Simulation summary

Within r2SCAN+rVV10, SnMoS4 in P-6m2 (-1.2% biaxial strain in the (0001) plane) is found to have a ΔE vs. the undeformed cell of 4.843 meV/atom and an average in-plane stress (tensile positive) of -3.180 GPa. Within MACE-MPA-0 (machine-learned potential), δ-MgB$_2$H$_8$ (+1% biaxial strain in the (100) plane) is found to have a ΔE vs. the undeformed cell of 0.257 meV/atom and an average in-plane stress (tensile positive) of 0.467 GPa. Within rigid-ion Morse (force field), monoclinic Ti$_3$SiO$_8$ in No. 10 (-3.6% biaxial strain in the (001) plane) is found to have a ΔE vs. the undeformed cell of 37.86 meV/atom and an average in-plane stress (tensile positive) of -17.59 GPa. rhombohedral Ti$_4$C$_3$N in No. 166 (+2.4% biaxial strain in the (0001) plane) was studied in GFN1-xTB (tight binding), where its ΔE vs. the undeformed cell equals 16.10 meV/atom and its average in-plane stress (tensile positive) equals 10.44 GPa. L12 Pt3Sn in Pm-3m (-0.75% biaxial strain in the (110) plane) was studied in PET-OMAD-S (machine-learned potential), where its ΔE vs. the undeformed cell equals 1.537 meV/atom and its average in-plane stress (tensile positive) equals -2.011 GPa. Within MACE-MPA-0 (machine-learned potential), monoclinic Ba$_2$YCu$_5$S$_6$ in No. 12 (+1.5% biaxial strain in the (100) plane) is found to have a ΔE vs. the undeformed cell of 3.071 meV/atom and an average in-plane stress (tensile positive) of 1.548 GPa. Hg5Se4Te in I-4m2 (+0.5% uniaxial strain along [100]) was studied in optB88-vdW, where its ΔE vs. the undeformed cell equals 0.074 meV/atom and its σ (uniaxial, tension positive) equals 0.152 GPa. Within r²SCAN, w-boron nitride (+2.4% biaxial strain in the (0001) plane) is found to have a ΔE vs. the undeformed cell of 21.60 meV/atom and an average in-plane stress (tensile positive) of 23.69 GPa. A sheet of Si3C5 (+1.6% biaxial strain in its plane) was studied in GGA-PBE, where its ΔE vs. the undeformed cell equals 8.462 meV/atom and its mean in-plane stress (σ$_{xx}$ + σ$_{yy}$)/2 (negative in compression) equals 4.219 N/m. Within PET-OMAD-S (machine-learned potential), Hf2SnSiO8 in I-4m2 (+2.4% uniaxial strain along [110], other dimensions held) is found to have a ΔE vs. the undeformed cell of 5.274 meV/atom and a σ (uniaxial, tension positive) of 5.852 GPa. Within TPSS, trigonal Ga$_2$Al$_2$Sb$_3$P in No. 156 (+3% biaxial strain in the (0001) plane, other dimensions held) (remark: doubtful: it includes the strain energy of another functional's geometry) is found to have a ΔE vs. the undeformed cell of 7.996 meV/atom. Within PET-OMat-S+D3(BJ) (machine-learned potential), rhombohedral BiSbSe$_2$Te in No. 160 (+0.75% biaxial strain in the (0001) plane) is found to have a ΔE vs. the undeformed cell of 0.637 meV/atom and an average in-plane stress (tensile positive) of 0.436 GPa.